With HSE06 hybrid DFT, we obtain for Rh3Ni (No. 221) (remark: doubtful: the cell isn't fully relaxed) a N(E) within ~0.4 eV of EF of 0.703 states/eV per atom, a spin polarisation of the electronic states near the Fermi level of -18.71 % and a maximum local spin moment of 1.139 Bohr magnetons.
Calculations on Pd substituting for Ru (8-fold site) in WRu5Si4 (P4/mmm) (20% Pd) with BEEF-vdW (remark: doubtful) yield a N(E) within ~0.4 eV of EF of 0.390 states/eV per atom.
Calculations on Ta2NbWIr (No. 42) with DFT (PBEsol) (remark: doubtful: it relaxed to a cell whose proportions differ from the given one's by over 8%) yield a N(E) within ~0.4 eV of EF of 0.624 states/eV per atom and an E_mix (ref. Ta2W2Ir and Ta2Nb2Ir, both I4/mmm) of -24.54 meV per atom.
With DFT-LDA, we obtain for Pd2Ni5 (No. 166) a N(E) within ~0.4 eV of EF of 1.600 states/eV per atom, a spin polarisation of the electronic states near the Fermi level of -55.03 % and a maximum local spin moment of 0.677 Bohr magnetons.
With HSE06 hybrid DFT, we obtain for a Ta-for-Ti substitution (Ta_Ti) in TiNb2Ga2 (No. 127) (sublattice concentration 1/6) a N(E) within ~0.4 eV of EF of 0.512 states/eV per atom.
Calculations on Ag3Al (No. 15) with HSE06 hybrid DFT yield a N(E) within ~0.4 eV of EF of 0.247 states/eV per atom.
With r2SCAN+rVV10, we obtain for TiCr2S6 (No. 12) a N(E) within ~0.4 eV of EF of 0.439 states/eV per atom, a spin polarisation of the electronic states near the Fermi level of 56.03 % and a maximum local spin moment of 2.716 Bohr magnetons.
With rVV10, we obtain for a neutral Pt vacancy defect (Vac_Pt) (site 3 of 4) in Pt4S4Se3Te (No. 6) (24-atom simulation cell) a N(E) within ~0.4 eV of EF of 0.280 states/eV per atom.
With DFT (PBEsol), we obtain for neutral antisite Zr on the Hf sublattice (Zr_Hf) in HfZrInAl (No. 99) (32-atom simulation cell) a N(E) within ~0.4 eV of EF of 0.664 states/eV per atom.
With optB88-vdW, we obtain for fluorite-type PtIn2 a N(E) within ~0.4 eV of EF of 0.426 states/eV per atom.
With r2SCAN+rVV10, we obtain for neutral antisite Zn on the Au sublattice (Zn_Au) in Pd4AuZn5 (No. 123) (40-atom simulation cell) a N(E) within ~0.4 eV of EF of 0.251 states/eV per atom.
With HSE06 hybrid DFT, we obtain for WMn4Al (No. 216) a N(E) within ~0.4 eV of EF of 0.396 states/eV per atom, a spin polarisation of the electronic states near the Fermi level of -39.82 % and a maximum local spin moment of 3.982 Bohr magnetons.